| compound | symmetry | case | functional | remark | result |
|---|---|---|---|---|---|
| Mo3VSe8 | #25 | - | PBEsol+DMFT | - | largest long-lived d-shell local moment in the paramagnetic state 0.364 μ_B; largest equal-time local magnetic moment of any d shell 1.843 μ_B |
| CaZnPH | R-3m | (11-20) surface, 4.0 Å film | DFT (LDA) | - | electron affinity 2.5 eV |
| UFeSi | Pnma | (010) surface, 5.8 Å film | DFT-PBEsol | - | electronic density of states near the Fermi level (within about 0.2 eV) 1.824 states/eV per atom |
| WMoS3Se | #2 | Sb incorporated on the Mo sublattice, substituted fraction x = 1/4 | r²SCAN+rVV10 | doubtful | net magnetic moment of the simulation cell (spin only) 0.125 μ_B; largest atomic spin magnetic moment 0.081 μ_B |
| Zr5NiSb3 | #193 | Co incorporated on the Ni sublattice, 25% Co-doped | DFT (LDA) | - | electronic density of states near the Fermi level (within about 0.4 eV) 0.700 states/eV per atom |
| TiInAl2N4 | #6 | - | hybrid DFT (HSE06) | - | computed energy band gap 0.0 eV |
| rock-salt indium(II) telluride | - | - | HISS | - | electronic density of states near the Fermi level (within about 0.4 eV) 0.379 states/eV per atom |
| In3GaSe4 | #221 | - | DFT (r2SCAN) | - | volume per atom 24 Å³ per atom |
| CaBi2F8 | #139 | - | DFT-PBEsol | - | volume per atom 16 Å³ per atom |
| CaRh2Ge2 | I4/mmm | (100) surface, 8.2 Å film | MACE-MPA-0 (machine-learned potential) | - | surface energy per unit area 1.3 J/m2 |
| (010)-oriented Sr2Ni2Sn2N surface | #12 | slab thickness = 6.2 Å | DFT-PBEsol | - | E_vac − E_F 3.6 eV |
| GaAl4AsSb4 | #44 | - | PET-OMat-S (machine-learned potential) | - | Voigt–Reuss–Hill shear modulus 29.70 GPa; E_Hill 74.28 GPa; Hill-averaged Poisson ratio 0.251; Vickers hardness (empirical model) 4.485 GPa; polycrystalline longitudinal elastic wave velocity v_l 4.578 km s⁻¹; v_t (polycrystal) 2.641 km s⁻¹ |